Simulation summary

r²SCAN predicts that the Zr-Ti-Ta compound ZrTiTa2 (No. 216) has an optical absorption per unit volume of a small spherical particle in water between 400 and 700 nm of 17 μm²/μm³ and an optical absorption per unit volume of a small spherical particle in water between 700 and 1350 nm of 5.1 μm²/μm³.
r²SCAN predicts that the palladium gold silicide Pd6Au2Si (No. 38) has an optical absorption per unit volume of a small spherical particle in water between 400 and 700 nm of 19 μm²/μm³ and an optical absorption per unit volume of a small spherical particle in water between 700 and 1350 nm of 4.8 μm²/μm³.
r2SCAN+rVV10 predicts that La8Sb4AsTe3 (No. 166) has an optical absorption per unit volume of a small spherical particle in water between 400 and 700 nm of 10 μm²/μm³ and an optical absorption per unit volume of a small spherical particle in water between 700 and 1350 nm of 10 μm²/μm³.
r²SCAN gives the scandium platinum aluminum silicide Sc3PtAl3Si2 (No. 189) an optical absorption per unit volume of a small spherical particle in water between 400 and 700 nm of 12 μm²/μm³ and an optical absorption per unit volume of a small spherical particle in water between 700 and 1350 nm of 4.5 μm²/μm³.
r²SCAN predicts that the Ba-Pd-Ag compound Ba6Pd2Ag (No. 162) has an optical absorption per unit volume of a small spherical particle in water between 400 and 700 nm of 39 μm²/μm³ and an optical absorption per unit volume of a small spherical particle in water between 700 and 1350 nm of 8.2 μm²/μm³.
r²SCAN predicts that the Y-Pt-Sn compound YPtSn3 (No. 65) has an optical absorption per unit volume of a small spherical particle in water between 400 and 700 nm of 14 μm²/μm³ and an optical absorption per unit volume of a small spherical particle in water between 700 and 1350 nm of 4.3 μm²/μm³.
r²SCAN gives the Sc-Ti compound ScTi3 (No. 194) an optical absorption per unit volume of a small spherical particle in water between 400 and 700 nm of 13 μm²/μm³ and an optical absorption per unit volume of a small spherical particle in water between 700 and 1350 nm of 4.3 μm²/μm³.
r²SCAN gives the titanium oxide Ti5O (No. 15) an optical absorption per unit volume of a small spherical particle in water between 400 and 700 nm of 13 μm²/μm³ and an optical absorption per unit volume of a small spherical particle in water between 700 and 1350 nm of 4.1 μm²/μm³.
r²SCAN gives Hf4AuIn (P4/mmm) an optical absorption per unit volume of a small spherical particle in water between 400 and 700 nm of 12 μm²/μm³ and an optical absorption per unit volume of a small spherical particle in water between 700 and 1350 nm of 4.6 μm²/μm³.
r²SCAN predicts that the Sr-La-Mg-Ni compound SrLaMg2Ni (No. 123) has an optical absorption per unit volume of a small spherical particle in water between 400 and 700 nm of 21 μm²/μm³ and an optical absorption per unit volume of a small spherical particle in water between 700 and 1350 nm of 7.5 μm²/μm³.
r²SCAN predicts that the manganese carbide Mn7C3 (No. 62) has an optical absorption per unit volume of a small spherical particle in water between 400 and 700 nm of 12 μm²/μm³ and an optical absorption per unit volume of a small spherical particle in water between 700 and 1350 nm of 4.7 μm²/μm³.
r²SCAN predicts that HoMg (Pm-3m) has an optical absorption per unit volume of a small spherical particle in water between 400 and 700 nm of 18 μm²/μm³ and an optical absorption per unit volume of a small spherical particle in water between 700 and 1350 nm of 6.0 μm²/μm³.
r²SCAN gives the Pd-Pt-Cu compound Pd2Pt4Cu (No. 12) an optical absorption per unit volume of a small spherical particle in water between 400 and 700 nm of 12 μm²/μm³ and an optical absorption per unit volume of a small spherical particle in water between 700 and 1350 nm of 2.2 μm²/μm³.
r²SCAN predicts that the Mg-Zn-Ga compound MgZn4Ga4 (No. 139) has an optical absorption per unit volume of a small spherical particle in water between 400 and 700 nm of 4.1 μm²/μm³ and an optical absorption per unit volume of a small spherical particle in water between 700 and 1350 nm of 1.1 μm²/μm³.
r²SCAN gives the La-Ag-Au compound La2Ag2Au (No. 38) an optical absorption per unit volume of a small spherical particle in water between 400 and 700 nm of 30 μm²/μm³ and an optical absorption per unit volume of a small spherical particle in water between 700 and 1350 nm of 5.0 μm²/μm³.
r²SCAN gives the Sc-Pt-Cu compound Sc2PtCu2 (No. 71) an optical absorption per unit volume of a small spherical particle in water between 400 and 700 nm of 18 μm²/μm³ and an optical absorption per unit volume of a small spherical particle in water between 700 and 1350 nm of 5.4 μm²/μm³.